DFT results

BaPbN2C2S2Cl2 in Pm, -2.4% uniaxial strain along [010], other dimensions held | WC | computed minimum direct energy gap: 2.803 eV
cubic indium phosphide in F4̄3m, biaxially strained by -1.5% in the (001) plane | HSE06@PBE | computed minimum direct energy gap: 1.153 eV; vs expt.: unstrained InP (F-43m): band gap = 1.42 eV
Y2GaAlO6 in R3 | r²SCAN | computed minimum direct energy gap: 5.344 eV
TaN in P63mc, on the lattice of WN | r²SCAN (remark: doubtful: the gap is so narrow that the bands may be crossed or inverted) | computed minimum direct energy gap: 0.116 eV
SiC in P3m1 | HSE06@PBE | computed minimum direct energy gap: 3.308 eV; vs expt.: SiC (3C, F-43m): smallest direct gap = 6.0 eV (298 K)
ilmenite-type potassium metaantimonate | HSE06+D3(BJ)-ATM | computed minimum direct energy gap: 4.406 eV
AlBN₂ in P3m1, biaxially strained by -1.2% in the (0001) plane | HSE06 | computed minimum direct energy gap: 6.436 eV
ScAlN₂ in R3̄m | r2SCAN+rVV10 | computed minimum direct energy gap: 1.963 eV
chalcopyrite CuGaSe2 in I-42d | PBEsol+U | computed minimum direct energy gap: 0.726 eV; vs expt.: band gap = 1.7 eV (chalcopyrite, direct)
ScGe2SbSe5 in P3m1, -3% uniaxial strain along [1-100] | LDA | computed minimum direct energy gap: 0.635 eV
BaAl₂TiO₆ in P4/mmm | SCAN | computed minimum direct energy gap: 0.997 eV
SrC₂N₂Se₂ in C2/c, uniaxial strain ε = -1.2% along [001] | HSE06@PBE | computed minimum direct energy gap: 4.364 eV